With DFT (r2SCAN), we obtain for VCoNi2 [Amm2] an elastic stiffness C44 of 120 GPa, an elastic stiffness C55 of 82.3 GPa and an elastic stiffness C66 of 87.1 GPa. With DFT (r2SCAN), we obtain for La$_{2}$RuInC [P4/mmm, No. 123] an interband part of Im ε(ω) at a photon energy of 0.5 eV of 45, an interband part of Im ε(ω) at a photon energy of 0.75 eV of 35, an interband part of Im ε(ω) at a photon energy of 1 eV of 26, an interband part of Im ε(ω) at a photon energy of 1.25 eV of 28, an interband part of Im ε(ω) at a photon energy of 1.5 eV of 26 and an interband part of Im ε(ω) at a photon energy of 2 eV of 17. Calculations on RbMgUCl$_{6}$ [P$\bar{3}$1c, No. 163] with r²SCAN+U yield a magnetic moment of 0.33 μ_B/atom. With r²SCAN+rVV10, we obtain for KLiICl [P3m1, No. 156] a calculated electronic band gap of 5.08 eV. With DFT (r2SCAN), we obtain for ZnAl$_{3}$ [Pm$\bar{3}$m, No. 221] a calculated electronic band gap of 0.00 eV. With DFT (r2SCAN), we obtain for Ho$_{3}$Co$_{11}$B$_{4}$ [P6/mmm, No. 191] a calculated density of 9.39 g/cm^3. Calculations on EuIr$_{2}$GeSi [I4mm, No. 107] with hybrid DFT (HSE06) yield a calculated electronic band gap of 0.00 eV. With DFT (r2SCAN), we obtain for Co$_{5}$Ir$_{2}$ [C2/m, No. 12] (remark: metallic, and in good metals electrons carry most of the heat) a B/G of 2.18, a longitudinal wave speed c$_{L}$ of 5.24 km s⁻¹, a transverse sound velocity of 2.79 km s⁻¹, a v$_{m}$ of 3.12 km s⁻¹, a Θ$_{D}$ of 404 K and a κ$_{min}$ of 1.1 W/mK.